{"formula": "FePdAs", "sg": "P4/nmm", "xc": "GGA-PBEsol", "lowest optical phonon at the zone centre (negative if imaginary) [cm⁻¹]": 82.48, "reflectance at 589 nm [%]": 47.60, "refractive index at 589 nm": 3.209, "extinction coefficient at 589 nm": 2.604, "refractive index at 193 nm": 2.078, "extinction coefficient at 193 nm": 1.969}
{"formula": "In4Se5S3", "sg": "Cm", "case": "Cm order with 44% unlike pairs", "xc": "r2SCAN+D3(BJ)", "formation energy [eV/atom]": -0.56}